MS1 gives Ga(Ge) in HfGeS (space group P4/nmm) (1 out of 8) (remark: doubtful: it includes the strain energy of another functional's geometry) a substitution energy of -0.3 eV.
BEEF-vdW predicts that Sc(Ti) in titanium trisulfide (space group P21/m) (1 out of 8) has a substitution energy of -0.2 eV.
DFT-PBEsol gives Ir(Co) in TiCo4Pt (space group F-43m) (1 out of 16) a substitution energy of 0.3 eV.
BEEF-vdW predicts that Bi(Ge) in Ag2In2GeSe6 (space group Cc) (1 out of 4) (remark: doubtful: it includes the strain energy of another functional's geometry) has a substitution energy of 1.4 eV.
PET-OMat-S (machine-learned potential) predicts that Al(Fe) (next to 3 Co, 7 Fe and 4 Ge) in Fe4CoGe2 (space group R-3m) (1 out of 16) has a substitution energy of 0.1 eV.
DFT (r2SCAN) gives Au substituting for Cu in SrCuGe (space group P213) (1 in 8) a substitution energy of -0.8 eV.
DFT-PBEsol predicts that As(Te) (site 2 of 2) in WMo2Se2Te4 (space group P-6m2) (1 out of 16) (remark: doubtful: it includes the strain energy of another functional's geometry) has a substitution energy of 0.6 eV.
r²SCAN+rVV10 gives Sc(Ca) in scheelite-type calcium tungstate (1 out of 8) a substitution energy of 1.0 eV.
DFT-PBEsol predicts that W substituting for Sc in ScZrRuIr (space group F-43m) (1 in 8) has a substitution energy of 2.9 eV.
DFT (r2SCAN) predicts that Cu(Ag) in MgTiAuAg (space group F-43m) (1 out of 8) has a substitution energy of -0.1 eV.
r²SCAN+rVV10 gives S(O) (4-fold site) in MgCuVO4 (space group Cmcm) (1 out of 16) a substitution energy of 3.1 eV.
optB88-vdW gives Ag(Ru) in CsCl-type ruthenium monosilicide (1 out of 16) (remark: doubtful: it includes the strain energy of another functional's geometry) a substitution energy of 3.6 eV.
DFT-PBEsol predicts that Zn substituting for Mn in MgMnPt2 (space group P4/mmm) (1 in 8) (remark: not the ground state) has a substitution energy of -0.8 eV.
SevenNet-l3i5 (machine-learned potential) predicts that P(Se) (next to 3 Cr and 1 In) in InCr4CoSe8 (space group I-4m2) (1 out of 16) has a substitution energy of 0.5 eV.
PET-OMat-S+D3(BJ) (machine-learned potential) gives Au(Tl) in Cs2NaTlF6 (space group Fm-3m) (1 out of 4) a substitution energy of 3.9 eV.
MACE-MPA-0 (machine-learned potential) predicts that Fe(V) (site 2 of 2) in NbV4B6 (space group Cmmm) (1 out of 16) has a substitution energy of 1.4 eV.
hybrid DFT (HSE06) predicts that Li(Ga) (site 2 of 3) in Ba2Pt3PdGa4 (space group C222) (1 out of 12) has a substitution energy of 0.4 eV.
DFT (r2SCAN) gives Sb(Zn) in Ba2ZnO2Cl2 (space group C2/m) (1 out of 6) a substitution energy of 2.5 eV.
MACE-MPA-0 (machine-learned potential) predicts that Pb substituting for Sn in AuSnAs (space group P3m1) (1 in 9) has a substitution energy of 0.2 eV.
DFT (r2SCAN) predicts that Pb(Ag) in Ag4SSe (space group P4mm) (1 out of 16) has a substitution energy of 0.5 eV.
DFT (r2SCAN) gives Ga(Al) (next to 8 Al and 4 Ti) in TiTaAl4 (space group I-4m2) (1 out of 16) a substitution energy of 0.0 eV.
r²SCAN+SOC predicts that Pb(Ti) in cubic titanium trialuminide (1 out of 8) has a substitution energy of 4.3 eV.
DFT (r2SCAN) gives Co(Pt) (site 1 of 3) in Pt5Al (space group Cmmm) (1 out of 30) a substitution energy of -0.3 eV.
SevenNet-l3i5 (machine-learned potential) gives Ag(Mo) (site 1 of 2) in delta3-molybdenum mononitride (1 out of 16) a substitution energy of 3.2 eV.